Simulation summary

## reaction SiHCl3* → SiHCl2* + Cl* on Si-terminated PtSi(011) (axes b < a < c) precovered with 6.3 Cl per nm², 1.58 nm² surface supercell
r2SCAN+rVV10//rev-vdW-DF2 results
remark: not checked against measurements; the layer rearranges into a higher form than its reference, and a lower one may exist
reaction energy with each species adsorbed separately: 0.86 eV

## bixbyite indium(III) oxide (No. 206), Al–Ga defect pair (Al<sub>In</sub>–Ga<sub>In</sub>), charge +1, spin 1/2, on the In site with 6 O at a mean 2.18 Å and the In site with 6 O at a mean 2.19 Å, about C1 symmetry, nucleus: Ga with 5 O at 1.91 to 2.06 Å, part of the defect, 2.71 Å from the atom with the most spin
PBEsol on HSE06 geometries results
remark: the sign means little, as η is near 1
⁶⁹Ga quadrupolar coupling constant C<sub>Q</sub>: -15.3 MHz